We ran DFT (PBEsol) on orthorhombic Hf3TiB4 in Cmmm, #65 (lattice parameters set to Hf3TiC4 values) and found that its density of states within about 0.2 eV of the Fermi energy is 0.468 states/eV per atom.

When tetragonal Pb2TiMnO6 in P4/mmm, #123 is calculated with DFT (LDA), the density of states within about 0.2 eV of the Fermi energy is 0.145 states/eV per atom, the spin polarisation near the Fermi level is 86.64 % and the highest spin moment of any atom is 2.543 μ_B.

When monoclinic AsSb3 in Cm, #8 (-0.5% (100) biaxial strain) is calculated with DFT (PBE) (remark: doubtful), the density of states within about 0.2 eV of the Fermi energy is 0.102 states/eV per atom.

When ZrTaSi2 in Immm is calculated with DFT (PBEsol), the density of states within about 0.2 eV of the Fermi energy is 0.456 states/eV per atom and the mean carrier speed at the Fermi energy is 6.204 10⁵ m/s.

We ran optB86b-vdW on orthorhombic GeSiBi2Cl2 in Pmm2, #25 (remark: doubtful) and found that its density of states within about 0.2 eV of the Fermi energy is 0.332 states/eV per atom.

When monoclinic ZrHfSi2 in P21/m, #11 (lattice parameters set to ZrTiSi2 values) is calculated with DFT (r2SCAN), the density of states within about 0.2 eV of the Fermi energy is 0.214 states/eV per atom.

We ran DFT (PBE) on monoclinic NiCu in C2/m, #12 and found that its density of states within about 0.2 eV of the Fermi energy is 1.088 states/eV per atom, its mean carrier speed at the Fermi energy is 2.384 10⁵ m/s, its spin polarisation near the Fermi level is -48.41 % and its highest spin moment of any atom is 0.256 μ_B.

We ran TPSS on RbTl2Bi in Fm-3m (+1.6% biaxial strain in the (001) plane) and found that its density of states within about 0.2 eV of the Fermi energy is 0.173 states/eV per atom and its mean carrier speed at the Fermi energy is 5.564 10⁵ m/s.

We ran LAK on cubic Sn3SiGe4 in P-43m, #215 (under biaxial strain of +2.4% in the (001) plane, other dimensions fixed) and found that its density of states within about 0.2 eV of the Fermi energy is 0.006 states/eV per atom.

We ran MS2 on monoclinic TaPtAs2Br2 in Pm, #6 and found that its density of states within about 0.2 eV of the Fermi energy is 0.351 states/eV per atom.

When orthorhombic Ta3Nb3Zn4 in Amm2, #38 is calculated with DFT (PBE), the density of states within about 0.2 eV of the Fermi energy is 0.913 states/eV per atom.

When hexagonal MoNbSe4 in P-6m2, #187 (-1.6% (0001) biaxial strain) is calculated with GFN1-xTB (tight binding), the density of states within about 0.2 eV of the Fermi energy is 0.786 states/eV per atom, the strain energy Es is 3.908 meV atom⁻¹ and the average in-plane normal stress (+ tensile, − compressive) is -2.253 GPa.